Simulation summary

When the reaction Ru(acac)3* → Ru(CH3C(O)CHC(CH2)O)(acac)2* + H* on Ru(0001) precovered with 15.7 Si per nm² (1.59 nm² cell, acac: acetylacetonate) is calculated with rev-vdW-DF2 (remark: this method missed its lab check on clean surfaces' barriers; the search may have missed a lower arrangement of the layer; it binds differently on the clean surface; the clean surface's cell may differ in width), the difference in gas-referenced transition-state energy between the covered and clean surfaces (covered − clean) is 2.64 eV. When the step (CH3)2NNH2* → N(CH3)2* + NH2* on the (110) surface of molybdenum precovered with 2.3 (EtCp) per nm² (cell cross-section 1.75 nm^2) is calculated with RPBE//rev-vdW-DF2 (remark: the clean surface's cell may differ in width), the difference in gas-referenced transition-state energy between the covered and clean surfaces (covered − clean) is 1.55 eV.